Calculated properties

RPBE on rescaled r2SCAN geometries gives He bound to the Si vacancy in IrSi (Pnma) (He next to 6 Ir and 2 Si) (remark: not checked against measurements) a binding energy of interstitial He to the vacancy (positive if they attract, without zero-point energy) of 1.79 eV and a binding energy of interstitial He to the vacancy (positive if they attract, with zero-point energy from r2SCAN) of 1.86 eV.

r2SCAN gives He bound to the V vacancy in VSi$_{2}$ (P6$_{2}$22) (He next to 10 Si and 4 V) (remark: not checked against measurements) a binding energy of interstitial He to the vacancy (positive if they attract, without zero-point energy) of 3.76 eV and a binding energy of interstitial He to the vacancy (positive if they attract, with zero-point energy) of 3.77 eV.

r2SCAN predicts that He bound to the N vacancy in Ta$_{2}$N (P$\bar{3}$1m) (the lowest of the inequivalent N sites, He next to 3 Ta) (remark: not checked against measurements) has a binding energy of interstitial He to the vacancy (positive if they attract, without zero-point energy) of 1.16 eV and a binding energy of interstitial He to the vacancy (positive if they attract, with zero-point energy) of 1.15 eV.